Within r2SCAN meta-GGA, RbPdF6 in R-3m is found to have an energy of formation of -1.78 eV/atom. Ru4RhNi in P3m1 was studied in DFT (PBEsol), where its energy of formation equals 0.06 eV/atom. HfReSe3Te in P3m1 was studied in vdW-DF2, where its energy of formation equals -0.57 eV/atom. Bi1 C2 Hf4 In1 in P-6m2, No. 187 was studied in DFT-LDA, where its energy of formation equals -0.74 eV/atom. PbSe2 in Pbcn was studied in HSE06 hybrid DFT (remark: doubtful: it includes the strain energy of another functional's geometry), where its energy of formation equals -0.31 eV/atom. Within SG4, Cu4 Nb1 Pt1 in F-43m, No. 216 is found to have an energy of formation of -0.17 eV/atom. Within HSE06 hybrid DFT, Mg1 Pb2 in Pnma, No. 62 is found to have an energy of formation of -0.03 eV/atom. As3 Nb1 O7 in C2221, No. 20 was studied in DFT (PBEsol), where its energy of formation equals -1.57 eV/atom. Within PET-OMat-S (machine-learned potential), Cu1 In2 Ni5 in R-3m, No. 166 is found to have an energy of formation of -0.04 eV/atom. Within r2SCAN meta-GGA, Au1 S2 Sr1 in C2/m, No. 12 is found to have an energy of formation of -1.27 eV/atom. Within SevenNet-l3i5 (machine-learned potential), Ni1 Pb4 in P3121, No. 152 is found to have an energy of formation of 0.04 eV/atom. Within r2SCAN meta-GGA, Na1 O3 Ru1 in P21/m, No. 11 is found to have an energy of formation of -1.37 eV/atom. Within PET-MAD-S 1.6 (machine-learned potential), Cu2 Sb2 Sn1 Sr1 in P-3m1, No. 164 is found to have an energy of formation of -0.29 eV/atom. Fe2 Ge8 Ni1 Pt1 in Immm, No. 71 was studied in DFT (PBEsol), where its energy of formation equals -0.10 eV/atom. Hg1 Nb3 Ta2 in Cmmm, No. 65 was studied in r2SCAN meta-GGA, where its energy of formation equals 0.08 eV/atom. Within N12, B2 Co1 Fe2 in Immm, No. 71 (remark: doubtful: it includes the strain energy of another functional's geometry) is found to have an energy of formation of -0.40 eV/atom. Within optPBE-vdW, NbCrMo2C2N2 in P-3m1 is found to have an energy of formation of -0.39 eV/atom. Co2 Cr1 Mo4 V5 in C2/m, No. 12 was studied in r2SCAN meta-GGA, where its energy of formation equals 0.07 eV/atom. Within HSE06 hybrid DFT, Ca2 Sb2 Sr2 Te1 in I4/mmm, No. 139 is found to have an energy of formation of -1.07 eV/atom. Within MACE-MPA-0 (machine-learned potential), Ag2 Al1 Ti1 in P4/mmm, No. 123 is found to have an energy of formation of -0.03 eV/atom. Ba1 Hf1 Ni2 O6 in R-3c, No. 167 was studied in PBE+U, where its energy of formation equals -2.30 eV/atom. Within HSE06 hybrid DFT, C4 Fe4 U1 in I4/m, No. 87 (remark: doubtful) is found to have an energy of formation of 0.26 eV/atom. Within PET-OMat-S (machine-learned potential), La1 Mg4 Sr3 in P4/mmm, No. 123 is found to have an energy of formation of -0.06 eV/atom. B2 Ir2 Sr1 in Fddd, No. 70 was studied in SCAN (remark: doubtful: it includes the strain energy of another functional's geometry), where its energy of formation equals -0.70 eV/atom.